Computed values

Au3PS4 (Pmn21) was studied in DFT (r2SCAN) (remark: doubtful: it relaxed to a cell whose proportions differ from the given one's by over 8%; without LO-TO splitting), where its highest zone-center phonon equals 544 cm⁻¹.
monoclinic Ga3AlSbAs3 (Pm, no. 6) was studied in r2SCAN+rVV10, where its formation energy equals -0.38 eV per atom.
Within hybrid DFT (HSE06), rock-salt PbSe (Fm-3m) (-1.2% uniaxial strain along [111]) is found to have a lattice constant a of 6.164 Å, a density of 8.119 g/cm³, a mean distance to the nearest neighbour of 3.082 Å, a shortest distance from Pb to its first shell of neighbours of 3.082 Å, a longest distance from Pb to its first shell of neighbours of 3.082 Å and a mean transverse strain of 0.405 %. Experiment gives unstrained PbSe (clausthalite, Fm-3m) a density of 8.269 g/cm³ (X-ray). Experiment gives unstrained PbSe (halite, Fm-3m) a = 6.124 Å (298 K).
Ga2Al2N3P (P3m1) was studied in rMS-RPBEl, where its formation energy equals -0.60 eV per atom.
Within DFT (r2SCAN), tetragonal ordered CaSe0.8Te0.2 (I4/m, no. 87) ((001) plane strained biaxially by -3%) is found to have a strain normal to the (001) plane of 1.062 %.
orthorhombic Pb2BiInS5 (lead bismuth indium sulfide) (Cmc2_1, no. 36) (same cell size and shape as Ba2BiInS5) was studied in hybrid DFT (HSE06), where its calculated band gap equals 2.00 eV.
Within hybrid DFT (HSE06), trigonal Pt2Ag intermetallic (P-3m1, no. 164) is found to have a density of states within about 0.2 eV of the Fermi level of 0.666 states/eV per atom and a mean Fermi velocity of 6.553 10⁵ m/s.
Within RS-DDH, trigonal MgTlBiCl6 (magnesium thallium bismuth chloride) (P312, no. 149) ((11-20) plane strained biaxially by -2.4%) is found to have a calculated band gap of 5.43 eV.